Calculations on the reaction NiCp(NO)* → Ni(cyclo[CCHCHCHCH])(NO)* + H* on Al/Ni-terminated NiAl(110) precovered with 4.3 C2H5 per nm² (supercell area of 0.94 nm²) with harmonic transition-state theory on rev-vdW-DF2 (remark: this method missed its lab check on clean surfaces' barriers; the layer rearranges into a higher form than its reference, and a lower one may exist; the barrier may be too high, as the path starts above the reactants' lowest state; may be too fast, as any rise to the separated fragments isn't counted) yield a log10 of the forward rate constant in s⁻¹ (200 °C) of -4.2, a log10 of the forward rate constant in s⁻¹ (300 °C) of -1.2 and a log10 of the forward rate constant in s⁻¹ (400 °C) of 1.0. With rev-vdW-DF2//r2SCAN+rVV10, we obtain for the reaction CH3(g) + H* → CH4(g) (abstraction by a radical) at a surface Si atom on Si(001)-(2×1):H (cell area 2.36 nm²) (remark: not checked against measurements) an adsorption energy before reaction (negative if bound) of -0.14 eV, a reaction energy (from the separated reactants to the separated products) of -1.30 eV, a reaction energy (from the separated reactants to the adsorbed products, before desorption) of -1.44 eV and a desorption energy of the gaseous product of 0.14 eV. With r2SCAN meta-GGA, we obtain for a B-for-Mg substitution adjacent to a Ga-for-Mg substitution (B<sub>Mg</sub>–Ga<sub>Mg</sub>) in B1 magnesia (charge 0, Cs symmetry, atom: the defect's B, with 2 O and 1 Ga as neighbours) a single-atom (Einstein) wavenumber (stiffest axis, with all other atoms held) of 1041 cm-1, a single-atom (Einstein) wavenumber (middle axis, with all other atoms held) of 891 cm-1 and a single-atom (Einstein) wavenumber (softest axis, with all other atoms held) of 549 cm-1. With HSE06 hybrid DFT, we obtain for Pd on Hf's site in monoclinic HfO2 (P21/c) (charge -3, spin 1/2, about C1 symmetry, nucleus: O with 2 Hf at 1.95 to 2.02 Å and 1 Pd at 2.15 Å, 2.15 Å from the atom with the most spin) an isotropic ¹⁷O hyperfine coupling a of -56.8 MHz, an axial ¹⁷O hyperfine coupling b (A∥ = a + 2b) of -7.86 MHz, a quadrupole coupling eQVzz/h of ¹⁷O of -1.13 MHz, a field-gradient asymmetry η of 0.21, a net spin on the atom (in its Voronoi cell) of 0.052 electrons and a net s spin on the atom (in its PAW sphere) of 0.006 electrons. With r2SCAN meta-GGA, we obtain for a Ga dangling bond with N_3 back-bonding and an added H, near the Si<sub>3</sub>N<sub>4</sub>-on-GaN(1-100) interface (distance from interface 1 into the GaN: 0.6 Å) (remark: one site in one model; a lower structure may be missing; not checked against measurements) a binding energy (positive if bound) relative to a free H atom (charge 0 before and after) of 3.03 eV, a binding energy (positive if bound) relative to a free H atom (Fermi level at mid-gap of GaN) of 1.77 eV and a binding energy (positive if bound) relative to a free H atom (Fermi level at the CBM of GaN) of 2.95 eV. Calculations on gaseous Ru(CO)5 (name: pentacarbonylruthenium) with G0W0@ωB97X-D3(BJ)//ωB97X-D3(BJ) (remark: not checked against measurements) yield a binding energy of occupied level 1 (counted from the highest, with levels of like energy grouped) of 8.5 eV, a binding energy of occupied level 2 (counted from the highest, with levels of like energy grouped) of 10.4 eV, a binding energy of occupied level 3 (counted from the highest, with levels of like energy grouped) of 14.6 eV, a binding energy of occupied level 4 (counted from the highest, with levels of like energy grouped) of 15.3 eV, a binding energy of occupied level 5 (counted from the highest, with levels of like energy grouped) of 15.9 eV and a binding energy of occupied level 6 (counted from the highest, with levels of like energy grouped) of 16.2 eV. With r2SCAN meta-GGA, we obtain for (0001) twin-boundary diffusion of interstitial Cu in WC-type TaN (remark: not checked against measurements) a segregation energy from the same defect in bulk TaN (negative if bound) of -0.03 eV. Calculations on a F-for-O substitution adjacent to H in an interstitial position (F<sub>O</sub>–H<sub>i</sub>) in zirconium orthosilicate (ZrSiO<sub>4</sub>) (I4<sub>1</sub>/amd) (charge 0, C1 symmetry, atom: the defect's H, with 1 Si as neighbours) with r2SCAN meta-GGA yield an on-site force constant (stiffest axis, with all other atoms held) of 19.8 eV/Å², an on-site force constant (middle axis, with all other atoms held) of 6.70 eV/Å², an on-site force constant (softest axis, with all other atoms held) of 2.02 eV/Å² and a harmonic zero-point energy with H less that with D of 78 meV. With RPBE, we obtain for N diffusion along the Σ13 (510)[001] symmetric tilt grain boundary in bcc Mo (remark: the same calculation in r2SCAN missed its lab check) a migration barrier of the interstitial N (along [001]) of 0.69 eV and a migration barrier of the interstitial N (along [1-50]) of 2.15 eV. Calculations on a surface Zn atom (bonded to 3 S, and to N of the adsorbate; 0.2 Å below the adsorbate-free surface's top heavy atom) beside intact adsorbed aniline on bare zinc-blende ZnS(110) (adsorption density 0.82 nm⁻²) with HSE06 ΔSCF on r2SCAN+rVV10 geometries (remark: its lab check passed, but had no case like this; its calibration, in a metal, may not carry over) yield a core-level Zn 2p3/2 binding energy (from the vacuum level of the adsorbate-free surface, calibrated to one measured line) of 1027.16 eV. Calculations on HfSSe (S-Hf-Se from the top) on HfS<sub>2</sub> halfway between AbC AbC and AbC BcA stacking (stacking written from the bottom layer up, anion sites capitalized, lattice mismatch fully accommodated by strain) with HSE06-D3(BJ) on r2SCAN+rVV10 geometries (remark: not checked against measurements) yield an electrostatic potential step (vacuum above minus below) of 26.4 mV. Calculations on a free-standing (101) film of 6 cation layers cut from anatase (I41/amd) TiO2 (2×1 cell, bare, doped with 1 Ce for Ti per 39 Å² cell, dopants in the outermost cation layer) with r2SCAN+rVV10 (remark: not checked against measurements) yield a solution energy (taking up fluorite CeO2 and giving off rutile TiO2) of 1.085 eV per Ce and a change on doping in the vacuum-level step (face near the dopants minus far face) of -1.47 eV. Calculations on the elementary step Ni(CH<sub>2</sub>CHCH<sub>2</sub>)<sub>2</sub>(ads) → Ni(CH<sub>2</sub>CHCH<sub>2</sub>)(CH<sub>2</sub>CCH<sub>2</sub>)(ads) + H(ads) on CH<sub>3</sub>-precovered (6.7 nm⁻²) δ-Ni<sub>2</sub>Si(100) with Ni termination, indexed in the b < a < c setting (supercell area of 1.05 nm²) with rev-vdW-DF2 (remark: this method missed its lab check on clean surfaces' barriers; the layer rearranges into a higher form than its reference, and a lower one may exist) yield an activation barrier from the adsorbed reactant of 1.16 eV and an energy of the transition state relative to the gas-phase reactant of 0.68 eV. Calculations on a N-for-O substitution (N<sub>O</sub>) in wurtzite zinc(II) oxide (P6<sub>3</sub>mc) (neutral defect, S = 1/2, directionally averaged) with PBEsol (partly with r2SCAN force constants) + T-matrix and Boltzmann transport (remark: the same calculation in r2SCAN missed its lab check; leaves out scattering by the defect's spin or reorientation; the change in the bonds probably reaches beyond the atoms calculated; sensitive to a small gap between the defect's levels) yield a threshold defect concentration (lowering the lattice thermal conductivity at 300 K by 10%) of 9.4e+19 cm⁻³. Calculations on the recoil ejection of F from the surface of α-cristobalite SiO<sub>2</sub>(101) with 4.9 single silanols per nm² after addition of 4.9 HF per nm² (kick along the outward normal to the F atom, which has no covalent bonds to the surface and lies 1.97 Å below the highest atom, 1.63 nm² cell at 0 K) with r2SCAN molecular dynamics (remark: not checked against measurements) yield an outward kinetic energy left to the HF once it has escaped (estimated after a recoil of 3.806 eV) of 0.30 eV, an outward kinetic energy left to the HF once it has escaped (estimated after a recoil of 6.344 eV) of 1.78 eV and an outward kinetic energy left to the HF once it has escaped (estimated after a recoil of 10.06 eV) of 3.90 eV. Calculations on cyclo[C(CH<sub>3</sub>)(SiI<sub>2</sub>)CHCHCHCH](ads) → MeCp(ads) + SiI<sub>2</sub>(ads) on ScSi(010), Sc/Si-terminated, axes c < a < b with harmonic transition-state theory on optB88-vdW//rev-vdW-DF2 (remark: the same calculation in rev-vdW-DF2 missed its lab check on barriers; a pose with a barely broken bond is lower; the path may rise further; only an estimate, as no saddle converged; a reactant or product has no intact minimum; further bonds break past the saddle) yield a log10 of the forward rate constant in s⁻¹ (200 °C) of 8.4, a log10 of the forward rate constant in s⁻¹ (300 °C) of 8.9 and a log10 of the forward rate constant in s⁻¹ (400 °C) of 9.3.